Calculated properties

r2SCAN on HSE06 geometries predicts that Mn on Ga's site next to interstitial Li in wurtzite GaN (P63mc) (charge 0, spin 5/2, about Cs symmetry, nucleus: Ga with 4 N at 1.91 to 1.97 Å, 3.04 Å from the atom with the most spin) (remark: the isotropic part lacks core polarization; in a test radical the isotropic part was over 25% off the all-electron value) has an A_iso(⁶⁹Ga) of 9.83 MHz and a dipolar hyperfine coupling T(⁶⁹Ga) (A∥ = A_iso + 2T) of 0.72 MHz.